Within DFT-PBEsol, ordered Sn₁.₅Ge₁.₅N₄ (space group R3̄m) (remark: without LO-TO splitting) is found to have a highest zone-center phonon of 791 cm⁻¹.
Within DFT-HSE06, Ta2Ti2GeSi (space group P4mm) (on the lattice of Zr2Ti2GeSi) is found to have a lowest optical phonon at the zone centre (negative if imaginary) of -51.96 cm⁻¹.
Within N12, ordered MgP₀.₅As₁.₅ (space group Cmc2₁) is found to have a hole mass (harmonic mean over directions) of 0.205 m_e.
Within DFT-PBEsol, BaCN₂ (space group R3̄m) is found to have a volume of 20.1 Å³ per atom.
TaRh2 (space group Cmcm) was studied in DFT-PBEsol, where its density of states within about 0.2 eV of the Fermi level equals 0.805 states/eV per atom, its Drude plasma energy (mean over directions) equals 3.979 eV and its resistivity times mean free path, ρλ (mean over directions) equals 11.90 10⁻¹⁶ Ω m².
Within vdW-DF3-opt1, RuAuZn2 (space group P4/mmm) (remark: without LO-TO splitting) is found to have a highest zone-center phonon of 228 cm⁻¹.
Cs₆OPo₂ (space group P3̄m1) was studied in r2SCAN+D3(BJ)-ATM, where its electron effective mass equals 0.30 electron masses.
Within MVS, NiAu₂CuSn₂ (space group Immm) (4 GPa) is found to have a density of states within about 0.2 eV of the Fermi level of 0.383 states/eV per atom.